Simulation summary

DFT-r2SCAN predicts that MgInGa2 (Cmcm, orthorhombic) has an E_f of 0.0 eV/atom.